Relaxed structures from a DFT study of Au at the coincidence interface of Ru(0001) with Ti-terminated TiN(111)

They can include metastable forms and reference structures, such as a clean host or a free molecule. Learned potentials proposed many of the starting structures, and made any amorphous part.

A slab (AuN39Ru96Ti52, net moment 7.4 μB), relaxed in r2SCAN with the first 42 atoms held:
188
Lattice="10.8172 0 0 -5.4086 9.368 0 0 0 33.02" pbc="T T F"
N 9.146 0.509 12.517
N 1.241 1.209 12.483
N 4.123 1.935 12.506
N 7.038 2.648 12.53
N -0.829 3.342 12.506
N 2.091 4.081 12.517
N 4.997 4.837 12.53
N -2.904 5.509 12.53
N 5.836 7.718 12.506
N -2.106 8.404 12.517
N 0.021 6.216 12.559
N 2.923 7.017 12.559
N 0.777 9.129 12.559
Ti 0.005 0.037 13.664
Ti 2.873 0.724 13.664
Ti 5.772 1.468 13.702
Ti 8.705 2.208 13.712
Ti 0.844 2.865 13.664
Ti 3.782 3.613 13.712
Ti 6.649 4.331 13.696
Ti -1.25 5.003 13.702
Ti 1.758 5.74 13.688
Ti 4.608 6.523 13.702
Ti -3.357 7.173 13.712
Ti -0.503 7.863 13.688
Ti 2.466 8.76 13.688
Ru 1.241 1.209 15.93
Ru 3.972 1.2 15.915
Ru 6.758 1.179 15.923
Ru 9.415 1.167 15.922
Ru 2.525 3.518 15.922
Ru 5.323 3.512 15.897
Ru -0.117 3.578 15.915
Ru 8.022 3.593 15.897
Ru 3.865 5.813 15.923
Ru 6.602 5.89 15.897
Ru -1.492 6.002 15.923
Ru 5.276 8.216 15.915
Ru -2.811 8.309 15.922
Ru 1.175 5.907 16.024
Ru 2.613 8.171 16.024
Ru -0.067 8.285 16.024
Au 6.232 6.014 4.495
Ti 10.809 0.011 6.496
Ti 2.909 0.719 6.503
Ti 5.823 1.454 6.503
Ti 8.719 2.174 6.502
Ti 0.822 2.892 6.499
Ti 3.733 3.609 6.495
Ti 6.653 4.322 6.501
Ti -1.25 5.051 6.496
Ti 1.665 5.78 6.507
Ti 4.559 6.495 6.503
Ti -3.328 7.22 6.503
Ti -0.429 7.935 6.508
Ti 2.491 8.646 6.507
N 4.572 0.249 7.622
N 7.479 0.965 7.622
N -0.426 1.686 7.612
N 2.493 2.412 7.612
N 5.397 3.129 7.618
N 8.317 3.848 7.619
N 0.408 4.574 7.617
N 3.32 5.293 7.622
N 6.236 6.013 7.64
N -1.664 6.729 7.621
N 1.239 7.455 7.625
N 4.152 8.179 7.621
N -3.751 8.898 7.617
Ti 9.144 0.491 8.825
Ti 1.242 1.208 8.818
Ti 4.154 1.929 8.827
Ti 7.062 2.648 8.832
Ti -0.838 3.372 8.827
Ti 2.079 4.093 8.825
Ti 4.982 4.81 8.831
Ti -2.909 5.528 8.832
Ti -0.004 6.251 8.834
Ti 2.904 6.978 8.84
Ti 5.814 7.702 8.832
Ti -2.086 8.41 8.832
Ti 0.823 9.133 8.836
N 10.809 0.009 10.068
N 2.907 0.729 10.068
N 5.811 1.45 10.081
N 8.722 2.166 10.074
N 0.824 2.892 10.067
N 3.736 3.617 10.073
N 6.649 4.332 10.078
N -1.251 5.046 10.08
N 1.66 5.777 10.089
N 4.573 6.497 10.081
N -3.329 7.209 10.075
N -0.421 7.929 10.089
N 2.484 8.656 10.089
Ti 4.564 0.243 11.334
Ti 7.468 0.969 11.333
Ti -0.429 1.68 11.321
Ti 2.484 2.418 11.321
Ti 5.387 3.138 11.325
Ti 8.314 3.835 11.324
Ti 0.417 4.57 11.333
Ti 3.33 5.304 11.332
Ti 6.246 6.021 11.324
Ti -1.666 6.72 11.333
Ti 4.15 8.182 11.335
Ti -3.741 8.895 11.323
Ti 1.24 7.454 11.361
Ru -0.113 2.002 18.044
Ru 2.601 1.983 18.045
Ru 6.647 4.332 18.031
Ru -4.181 9.01 18.045
Ru 5.324 1.984 18.055
Ru 8.02 2.008 18.055
Ru 1.228 4.332 18.074
Ru 3.948 4.305 18.056
Ru -1.475 4.361 18.056
Ru 2.587 6.647 18.111
Ru -2.844 6.682 18.056
Ru -0.136 6.691 18.111
Ru 5.275 6.652 18.056
Ru -1.461 9.025 18.073
Ru 1.264 9.026 18.11
Ru 3.949 9.007 18.073
Ru 1.239 1.209 20.157
Ru 3.947 1.216 20.169
Ru 6.659 1.222 20.175
Ru 9.357 1.214 20.168
Ru 2.592 3.543 20.168
Ru 5.301 3.547 20.166
Ru -0.122 3.551 20.169
Ru 7.999 3.557 20.166
Ru -1.484 5.896 20.176
Ru 1.231 5.887 20.196
Ru 3.949 5.875 20.175
Ru 6.641 5.889 20.166
Ru -2.824 8.238 20.168
Ru -0.115 8.245 20.196
Ru 2.6 8.231 20.195
Ru 5.299 8.227 20.169
Ru -0.113 1.991 22.329
Ru 2.588 1.988 22.329
Ru 5.294 1.99 22.332
Ru 8.002 1.992 22.333
Ru -1.468 4.334 22.333
Ru 1.236 4.329 22.33
Ru 3.94 4.328 22.333
Ru 6.645 4.333 22.321
Ru -2.824 6.678 22.333
Ru -0.118 6.674 22.333
Ru 2.59 6.672 22.333
Ru 5.292 6.674 22.333
Ru -4.174 9.019 22.329
Ru -1.471 9.019 22.33
Ru 1.238 9.019 22.333
Ru 3.945 9.018 22.33
Ru 1.236 1.21 24.47
Ru 3.94 1.21 24.47
Ru 6.645 1.211 24.467
Ru 9.35 1.209 24.469
Ru -0.116 3.55 24.47
Ru 2.588 3.551 24.469
Ru 5.294 3.552 24.467
Ru 7.996 3.552 24.467
Ru -1.47 5.893 24.467
Ru 1.236 5.892 24.472
Ru 3.942 5.893 24.467
Ru 6.645 5.892 24.467
Ru -2.82 8.237 24.469
Ru -0.117 8.236 24.472
Ru 2.589 8.236 24.472
Ru 5.294 8.236 24.47
Ru -0.117 1.99 26.514
Ru 2.59 1.992 26.514
Ru 5.295 1.994 26.515
Ru 7.998 1.992 26.515
Ru -1.47 4.332 26.515
Ru 1.236 4.333 26.513
Ru 3.943 4.332 26.515
Ru 6.646 4.333 26.514
Ru -2.82 6.674 26.515
Ru -0.116 6.676 26.513
Ru 2.588 6.673 26.513
Ru 5.296 6.673 26.515
Ru -4.17 9.015 26.514
Ru -1.467 9.018 26.513
Ru 1.24 9.016 26.513
Ru 3.942 9.016 26.513

A slab (AuN39Ru95Ti52, net moment 8.2 μB), relaxed in r2SCAN with the first 42 atoms held:
187
Lattice="10.8172 0 0 -5.4086 9.368 0 0 0 33.02" pbc="T T F"
N 9.146 0.509 12.517
N 1.241 1.209 12.483
N 4.123 1.935 12.506
N 7.038 2.648 12.53
N -0.829 3.342 12.506
N 2.091 4.081 12.517
N 4.997 4.837 12.53
N -2.904 5.509 12.53
N 5.836 7.718 12.506
N -2.106 8.404 12.517
N 0.021 6.216 12.559
N 2.923 7.017 12.559
N 0.777 9.129 12.559
Ti 0.005 0.037 13.664
Ti 2.873 0.724 13.664
Ti 5.772 1.468 13.702
Ti 8.705 2.208 13.712
Ti 0.844 2.865 13.664
Ti 3.782 3.613 13.712
Ti 6.649 4.331 13.696
Ti -1.25 5.003 13.702
Ti 1.758 5.74 13.688
Ti 4.608 6.523 13.702
Ti -3.357 7.173 13.712
Ti -0.503 7.863 13.688
Ti 2.466 8.76 13.688
Ru 1.241 1.209 15.93
Ru 3.972 1.2 15.915
Ru 6.758 1.179 15.923
Ru 9.415 1.167 15.922
Ru 2.525 3.518 15.922
Ru 5.323 3.512 15.897
Ru -0.117 3.578 15.915
Ru 8.022 3.593 15.897
Ru 3.865 5.813 15.923
Ru 6.602 5.89 15.897
Ru -1.492 6.002 15.923
Ru 5.276 8.216 15.915
Ru -2.811 8.309 15.922
Ru 1.175 5.907 16.024
Ru 2.613 8.171 16.024
Ru -0.067 8.285 16.024
Ti 10.809 0.005 6.503
Ti 2.908 0.729 6.503
Ti 5.818 1.448 6.503
Ti 8.728 2.169 6.502
Ti 0.822 2.892 6.503
Ti 3.737 3.613 6.502
Ti 6.649 4.332 6.5
Ti -1.256 5.053 6.503
Ti 1.656 5.774 6.507
Ti 4.568 6.492 6.503
Ti -3.335 7.213 6.502
Ti -0.422 7.934 6.507
Ti 2.487 8.654 6.507
N 4.569 0.247 7.622
N 7.478 0.968 7.622
N -0.425 1.689 7.617
N 2.49 2.412 7.617
N 5.4 3.132 7.618
N 8.313 3.849 7.618
N 0.41 4.572 7.622
N 3.322 5.296 7.622
N 6.236 6.013 7.618
N -1.669 6.731 7.622
N 1.241 7.454 7.625
N 4.152 8.175 7.622
N -3.75 8.894 7.617
Ti 9.142 0.491 8.828
Ti 1.241 1.209 8.821
Ti 4.154 1.928 8.83
Ti 7.062 2.649 8.828
Ti -0.838 3.372 8.83
Ti 2.078 4.093 8.828
Ti 4.987 4.816 8.828
Ti -2.917 5.53 8.828
Ti -0.003 6.252 8.837
Ti 2.905 6.978 8.836
Ti 5.816 7.695 8.829
Ti -2.088 8.41 8.828
Ti 0.822 9.133 8.837
N 10.809 0.006 10.068
N 2.907 0.728 10.069
N 5.812 1.45 10.081
N 8.722 2.166 10.074
N 0.824 2.892 10.069
N 3.738 3.619 10.074
N 6.649 4.332 10.078
N -1.254 5.047 10.081
N 1.66 5.777 10.089
N 4.573 6.498 10.081
N -3.329 7.209 10.074
N -0.421 7.93 10.089
N 2.484 8.656 10.089
Ti 4.563 0.242 11.335
Ti 7.467 0.97 11.332
Ti -0.428 1.681 11.323
Ti 2.484 2.419 11.323
Ti 5.387 3.138 11.325
Ti 8.314 3.835 11.324
Ti 0.416 4.57 11.335
Ti 3.329 5.304 11.332
Ti 6.247 6.022 11.325
Ti -1.666 6.72 11.332
Ti 4.151 8.182 11.335
Ti -3.742 8.895 11.323
Ti 1.241 7.454 11.361
Ru -0.113 2.002 18.043
Ru 2.602 1.983 18.044
Ru 6.647 4.332 18.043
Ru -4.181 9.01 18.044
Ru 5.325 1.984 18.052
Ru 8.02 2.008 18.054
Ru 1.228 4.332 18.074
Ru 3.948 4.306 18.054
Ru -1.475 4.361 18.053
Ru 2.589 6.646 18.113
Ru -2.843 6.682 18.054
Ru -0.137 6.69 18.113
Ru 5.275 6.651 18.053
Ru -1.46 9.025 18.073
Ru 1.264 9.028 18.113
Ru 3.948 9.007 18.074
Ru 1.239 1.209 20.155
Ru 3.948 1.215 20.167
Ru 6.66 1.223 20.187
Ru 9.357 1.213 20.166
Ru 2.592 3.544 20.166
Ru 5.302 3.547 20.167
Ru -0.121 3.553 20.167
Ru 7.999 3.558 20.166
Ru -1.484 5.896 20.187
Ru 1.231 5.887 20.196
Ru 3.949 5.875 20.187
Ru 6.641 5.889 20.166
Ru -2.823 8.238 20.166
Ru -0.115 8.244 20.196
Ru 2.6 8.231 20.196
Ru 5.298 8.227 20.167
Ru -0.114 1.992 22.325
Ru 2.59 1.988 22.325
Ru 5.291 1.991 22.333
Ru 8.006 1.993 22.333
Ru -1.467 4.33 22.333
Ru 1.236 4.329 22.325
Ru 3.939 4.324 22.333
Ru 6.646 4.333 22.332
Ru -2.826 6.681 22.333
Ru -0.121 6.672 22.337
Ru 2.594 6.671 22.337
Ru 5.295 6.676 22.333
Ru -4.174 9.017 22.325
Ru -1.471 9.02 22.325
Ru 1.238 9.022 22.337
Ru 3.946 9.018 22.325
Ru 5.303 3.558 24.436
Ru 7.987 3.556 24.436
Ru 6.646 5.881 24.436
Ru 1.236 1.21 24.457
Ru 3.937 1.204 24.47
Ru 6.646 1.218 24.475
Ru 9.354 1.203 24.47
Ru -0.109 3.551 24.47
Ru 2.581 3.551 24.47
Ru -1.476 5.89 24.475
Ru 1.237 5.893 24.466
Ru 3.948 5.889 24.476
Ru -2.815 8.243 24.469
Ru -0.115 8.235 24.466
Ru 2.589 8.236 24.466
Ru 5.29 8.241 24.47
Ru -0.109 1.988 26.507
Ru 2.582 1.986 26.508
Ru 5.267 1.955 26.52
Ru 8.024 1.953 26.521
Ru -1.422 4.327 26.521
Ru 1.236 4.336 26.507
Ru 3.897 4.327 26.521
Ru -2.803 6.718 26.521
Ru -0.113 6.678 26.514
Ru 2.585 6.673 26.512
Ru 5.277 6.716 26.521
Ru -4.17 9.024 26.508
Ru -1.462 9.016 26.507
Ru 1.238 9.014 26.513
Ru 3.94 9.013 26.507
Au 6.647 4.333 26.858
